Calculations on the hafnium aluminum nitride Hf$_7$AlN$_2$ (Fm$\bar{3}$m) (on the lattice of Ti7AlN2) with revTPSS yield a near-Fermi-level density of states (DOS, window half-width ≈ 0.2 eV) of 0.677 states/eV per atom. Calculations on the manganese iron germanide MnFeGe (Pmmn) (at 6 GPa) with DFT-PBEsol yield a near-Fermi-level density of states (DOS, window half-width ≈ 0.2 eV) of 0.615 states/eV per atom, a spin polarisation near the Fermi level of -34.48 % and a maximum spin magnetic moment on a single atom of 2.613 μ_B.